Computed values

Compound; System; Method; Remark; Result
amorphous In-Ga-Zn oxide (In:Ga:Zn = 3:1:1); "O atom (neighbours Zn at 1.84 Å (which has 4 O), In at 2.01 Å (5 O), In at 2.06 Å (5 O); 2.86 Å from the defect) at an O vacancy holding one H (charge +1; as H on metal; the missing O was bonded to 2 In, 1 Ga and 1 Zn; nearest metals Ga at 1.8 Å, Zn at 2.3 Å, In at 2.6 Å, In at 2.9 Å and In at 3.1 Å)"; r2SCAN meta-GGA; "such values missed their lab check; a learned potential made the glass"; "¹⁷O quadrupole coupling C_Q (eQV_zz/h) 4.02 MHz; electric field gradient asymmetry parameter 0.43"
am-InGaZnO4; "O atom (bonded to 2 In and 2 Ga; to 2 In and 1 Ga without the defect; 2.93 Å from the defect) at an O vacancy with one H 2.6 Å away (charge -1; as H on metal; the missing O was bonded to 1 In, 1 Ga and 1 Zn; the metals nearest to the vacant site are In at 1.5 Å, Ga at 1.6 Å, Ga at 2.6 Å, Ga at 3.5 Å and Ga at 3.6 Å)"; HSE06 on r²SCAN geometries; "such values missed their lab check; a learned potential made the glass; the structure isn't a minimum in HSE06; metals trap two of the electrons, and in HSE06 such forms are almost never as stable as charge +1"; ¹⁷O quadrupole coupling C_Q (eQV_zz/h) 3.45 MHz
amorphous In-Zn mixed oxide with a molar In-to-Zn ratio of 1:1; O atom (bonded to 2 In and 1 Zn at 1.94 to 2.13 Å), defect-free, quenched sample 7; HSE06 on r²SCAN geometries; "such values missed their lab check; a learned potential made the glass; the sign means little, as η is near 1"; ¹⁷O quadrupole coupling C_Q (eQV_zz/h) 3.34 MHz
amorphous oxide with a metal composition of In:Ga:Zn = 2:1:1; "O atom (bonded to 3 In and 1 Zn; 3.05 Å from the defect) at an O vacancy (charge 0; the missing O was bonded to 1 In and 2 Ga; nearest metals Ga at 1.1 Å, Ga at 1.7 Å, In at 2.6 Å, In at 3.0 Å and Zn at 3.3 Å)"; HSE06 on r²SCAN geometries; "such values missed their lab check; a learned potential made the glass; the sign means little, as η is near 1"; ¹⁷O quadrupole coupling C_Q (eQV_zz/h) 1.15 MHz
amorphous In-Ga-Zn oxide (In:Ga:Zn = 2:3:1); "O atom (bonded to 1 In, 2 Ga and 1 Zn; 2.80 Å from the defect) at an O vacancy holding one H (charge +1; as H on metal; the missing O was bonded to 2 In and 1 Ga; nearest metals Ga at 1.9 Å, In at 1.9 Å, In at 2.5 Å, Ga at 2.9 Å and Zn at 3.0 Å)"; HSE06 on r²SCAN geometries; "such values missed their lab check; a learned potential made the glass"; ¹⁷O quadrupole coupling C_Q (eQV_zz/h) 3.30 MHz
amorphous Ga-Zn oxide (Ga:Zn = 1:1); "O atom (bonded to 1 Ga and 2 Zn; 3.29 Å from the defect) at interstitial H (charge -1; as a hydroxyl; nearest metals Zn at 2.2 Å, Ga at 2.5 Å, Zn at 2.5 Å, Zn at 2.7 Å and Ga at 3.0 Å)"; r2SCAN meta-GGA; "such values missed their lab check; a learned potential made the glass; metals trap two of the electrons"; "¹⁷O quadrupole coupling C_Q (eQV_zz/h) 5.38 MHz; electric field gradient asymmetry parameter 0.67"
amorphous In-Zn oxide (In:Zn = 1:2); "O atom (bonded to 2 In and 2 Zn; 3.26 Å from the defect) at interstitial H (charge -1; as a hydroxyl; nearest metals Zn at 2.5 Å, Zn at 2.7 Å, In at 2.8 Å, Zn at 2.8 Å and In at 3.1 Å)"; HSE06 on r²SCAN geometries; "such values missed their lab check; a learned potential made the glass; it may ionize in a larger cell; metals trap two of the electrons, and in HSE06 such forms are almost never as stable as charge +1; includes a lasting rearrangement of the glass"; ¹⁷O quadrupole coupling C_Q (eQV_zz/h) -2.07 MHz
amorphous In-Ga mixed oxide with a molar In-to-Ga ratio of 1:5; "O atom (bonded to 1 In and 2 Ga; 2.70 Å from the defect) at interstitial H (charge +1; as a hydroxyl; nearest metals Ga at 2.4 Å, Ga at 2.5 Å, Ga at 2.7 Å, Ga at 2.7 Å and In at 3.5 Å)"; HSE06 on r²SCAN geometries; "such values missed their lab check; a learned potential made the glass; includes a lasting rearrangement of the glass"; ¹⁷O quadrupole coupling C_Q (eQV_zz/h) 5.24 MHz
amorphous In-Ga mixed oxide with a molar In-to-Ga ratio of 1:1; "O atom (bonded to 2 In and 1 Ga; 3.55 Å from the defect) at interstitial H (charge +1; as a hydroxyl; nearest metals In at 2.6 Å, In at 2.6 Å, In at 3.0 Å, In at 3.4 Å and In at 3.4 Å)"; HSE06 on r²SCAN geometries; "such values missed their lab check; a learned potential made the glass; the sign means little, as η is near 1"; ¹⁷O quadrupole coupling C_Q (eQV_zz/h) -2.73 MHz
amorphous oxide with a metal composition of In:Ga:Zn = 3:2:1; "O atom (bonded to 3 In and 1 Zn; 2.63 Å from the defect) at an O vacancy holding one H (charge -1; as H on metal; the missing O was bonded to 4 In; nearest metals In at 1.9 Å, In at 2.1 Å, In at 2.4 Å, In at 2.9 Å and Ga at 3.5 Å)"; LAK on r²SCAN geometries; "such values missed their lab check; a learned potential made the glass; it may ionize in a larger cell; metals trap two of the electrons, and in HSE06 such forms are almost never as stable as charge +1"; ¹⁷O quadrupole coupling C_Q (eQV_zz/h) 3.48 MHz
amorphous In-Zn oxide (In:Zn = 2:1); "O atom (of a hydroxyl; neighbours Zn at 1.96 Å (which has 4 O), Zn at 2.06 Å (4 O), In at 2.24 Å (5 O); H at 0.979 Å; 0.98 Å from the defect) at interstitial H (charge -1; as a hydroxyl; nearest metals Zn at 2.2 Å, In at 2.3 Å, In at 2.4 Å, In at 2.6 Å and Zn at 2.7 Å)"; HSE06 on r²SCAN geometries; "such values missed their lab check; a learned potential made the glass; it may ionize in a larger cell; metals trap two of the electrons, and in HSE06 such forms are almost never as stable as charge +1; includes a lasting rearrangement of the glass; the sign means little, as η is near 1"; "¹⁷O quadrupole coupling C_Q (eQV_zz/h) 5.89 MHz; electric field gradient asymmetry parameter 0.80"
amorphous In-Ga mixed oxide with a molar In-to-Ga ratio of 1:2; O atom (bonded to 3 Ga at 1.82 to 2.04 Å), defect-free, quenched sample 3; HSE06 on r²SCAN geometries; "such values missed their lab check; a learned potential made the glass"; ¹⁷O quadrupole coupling C_Q (eQV_zz/h) 5.37 MHz
amorphous oxide with a metal composition of In:Ga:Zn = 1:3:6; O atom (bonded to 1 In, 1 Ga and 1 Zn at 1.85 to 2.05 Å), defect-free, quenched sample 6; HSE06 on r²SCAN geometries; "such values missed their lab check; a learned potential made the glass"; ¹⁷O quadrupole coupling C_Q (eQV_zz/h) 5.39 MHz
amorphous Ga-Zn mixed oxide with a molar Ga-to-Zn ratio of 5:1; "O atom (bonded to 2 Ga and 1 Zn; 3.74 Å from the defect) at interstitial H (charge -1; as a hydroxyl; nearest metals Zn at 2.2 Å, Ga at 2.6 Å, Ga at 2.7 Å, Ga at 2.8 Å and Ga at 2.9 Å)"; LAK on r²SCAN geometries; "such values missed their lab check; a learned potential made the glass; metals trap two of the electrons; includes a lasting rearrangement of the glass"; ¹⁷O quadrupole coupling C_Q (eQV_zz/h) -3.88 MHz
amorphous oxide with a metal composition of In:Ga:Zn = 2:1:2; O atom (bonded to 1 Ga and 2 Zn at 1.80 to 1.98 Å), defect-free, quenched sample 6; r2SCAN meta-GGA; "such values missed their lab check; a learned potential made the glass"; "¹⁷O quadrupole coupling C_Q (eQV_zz/h) 5.17 MHz; electric field gradient asymmetry parameter 0.46"
amorphous Ga-Zn oxide (Ga:Zn = 1:5); O atom (bonded to 1 Ga and 2 Zn at 1.85 to 2.05 Å), defect-free, quenched sample 4; r2SCAN meta-GGA; "such values missed their lab check; a learned potential made the glass"; "¹⁷O quadrupole coupling C_Q (eQV_zz/h) 4.12 MHz; electric field gradient asymmetry parameter 0.56"
amorphous In-Ga mixed oxide with a molar In-to-Ga ratio of 3:1; "O atom (bonded to 2 In and 1 Ga; 3.85 Å from the defect) at two interstitial H from a split H2 (charge 0; as one H on metal and a hydroxyl; the metals nearest to either H are In at 1.9 Å, In at 2.4 Å, Ga at 2.4 Å, In at 2.5 Å and In at 2.9 Å)"; HSE06 on r²SCAN geometries; "such values missed their lab check; a learned potential made the glass"; ¹⁷O quadrupole coupling C_Q (eQV_zz/h) 3.92 MHz
amorphous In-Ga mixed oxide with a molar In-to-Ga ratio of 2:1; "O atom (bonded to 1 In and 2 Ga; 3.23 Å from the defect) at an O vacancy holding two H (charge +2; as one H on metal and a hydroxyl; the missing O was bonded to 2 In and 2 Ga; nearest metals Ga at 1.8 Å, Ga at 1.9 Å, In at 2.7 Å, In at 3.2 Å and Ga at 3.5 Å)"; r2SCAN meta-GGA; "such values missed their lab check; a learned potential made the glass; includes a lasting rearrangement of the glass"; "¹⁷O quadrupole coupling C_Q (eQV_zz/h) 4.16 MHz; electric field gradient asymmetry parameter 0.37"
amorphous Ga-Zn oxide (Ga:Zn = 2:1); O atom (bonded to 3 Ga at 1.82 to 1.99 Å), defect-free, quenched sample 3; r2SCAN meta-GGA; "such values missed their lab check; a learned potential made the glass"; "¹⁷O quadrupole coupling C_Q (eQV_zz/h) 5.49 MHz; electric field gradient asymmetry parameter 0.62"
amorphous Ga-Zn mixed oxide with a molar Ga-to-Zn ratio of 1:2; "O atom (bonded to 3 Ga; 2.98 Å from the defect) at an O vacancy (charge +2; the missing O was bonded to 1 Ga and 3 Zn; nearest metals Zn at 2.3 Å, Zn at 2.4 Å, Zn at 2.7 Å, Ga at 3.0 Å and Ga at 3.5 Å)"; r2SCAN meta-GGA; "such values missed their lab check; a learned potential made the glass"; "¹⁷O quadrupole coupling C_Q (eQV_zz/h) 5.11 MHz; electric field gradient asymmetry parameter 0.35"
amorphous In-Zn mixed oxide with a molar In-to-Zn ratio of 5:1; "O atom (bonded to 3 In; to 4 In without the defect; 2.88 Å from the defect) at an O vacancy holding one H (charge -1; as H on metal; the missing O was bonded to 4 In; nearest metals In at 1.7 Å, In at 2.4 Å, In at 2.4 Å, In at 2.8 Å and Zn at 3.4 Å)"; HSE06 on r²SCAN geometries; "such values missed their lab check; a learned potential made the glass; metals trap two of the electrons, and in HSE06 such forms are almost never as stable as charge +1; the sign means little, as η is near 1"; ¹⁷O quadrupole coupling C_Q (eQV_zz/h) 4.68 MHz
amorphous In-Zn mixed oxide with a molar In-to-Zn ratio of 1:3; O atom (bonded to 1 In and 4 Zn at 1.99 to 2.31 Å), defect-free, quenched sample 7; r2SCAN meta-GGA; "such values missed their lab check; a learned potential made the glass"; "¹⁷O quadrupole coupling C_Q (eQV_zz/h) 1.99 MHz; electric field gradient asymmetry parameter 0.28"
amorphous In-Ga-Zn oxide (In:Ga:Zn = 10:1:1); "O atom (bonded to 4 In; 3.36 Å from the defect) at an O vacancy (charge +2; the missing O was bonded to 3 In and 1 Ga; nearest metals Ga at 2.0 Å, In at 2.3 Å, In at 2.4 Å, In at 2.9 Å and In at 3.5 Å)"; LAK on r²SCAN geometries; "such values missed their lab check; a learned potential made the glass; includes a lasting rearrangement of the glass"; ¹⁷O quadrupole coupling C_Q (eQV_zz/h) -2.84 MHz
amorphous In-Ga-Zn oxide (In:Ga:Zn = 5:1:6); "O atom (bonded to 3 In; 2.86 Å from the defect) at interstitial H (charge -1; as H on metal; nearest metals Zn at 1.6 Å, In at 2.0 Å, In at 3.3 Å, In at 3.3 Å and Zn at 3.4 Å)"; r2SCAN meta-GGA; "such values missed their lab check; a learned potential made the glass; usually not the lowest form at this charge"; "¹⁷O quadrupole coupling C_Q (eQV_zz/h) 5.34 MHz; electric field gradient asymmetry parameter 0.43"
amorphous In-Ga-Zn oxide (In:Ga:Zn = 1:4:1); "O atom (bonded to 1 In and 2 Ga; 2.76 Å from the defect) at interstitial H (charge -1; as H on metal; nearest metals Zn at 1.6 Å, Ga at 1.8 Å, Ga at 2.4 Å, Ga at 2.8 Å and Ga at 2.9 Å)"; r2SCAN meta-GGA; "such values missed their lab check; a learned potential made the glass; usually not the lowest form at this charge; includes a lasting rearrangement of the glass"; "¹⁷O quadrupole coupling C_Q (eQV_zz/h) 5.33 MHz; electric field gradient asymmetry parameter 0.29"
am-Ga2O3; "O atom (of a hydroxyl; neighbours Ga at 1.88 Å (which has 4 O), Ga at 1.92 Å (4 O); H at 0.976 Å; 0.98 Å from the defect) at an O vacancy holding two H (charge +2; as one H on metal and a hydroxyl; the missing O was bonded to 3 Ga; nearest metals Ga at 1.8 Å, Ga at 1.9 Å, Ga at 2.3 Å, Ga at 3.0 Å and Ga at 3.7 Å)"; HSE06 on r²SCAN geometries; "such values missed their lab check; a learned potential made the glass; the sign means little, as η is near 1"; "¹⁷O quadrupole coupling C_Q (eQV_zz/h) 7.90 MHz; electric field gradient asymmetry parameter 0.81"
amorphous oxide with a metal composition of In:Ga:Zn = 1:2:1; "O atom (bonded to 2 In, 1 Ga and 1 Zn; 2.68 Å from the defect) at an O vacancy holding one H (charge +1; as H on metal; the missing O was bonded to 1 In and 2 Ga; nearest metals Ga at 1.8 Å, In at 2.3 Å, Zn at 2.8 Å, Zn at 2.8 Å and Zn at 3.1 Å)"; LAK on r²SCAN geometries; "such values missed their lab check; a learned potential made the glass"; ¹⁷O quadrupole coupling C_Q (eQV_zz/h) 2.20 MHz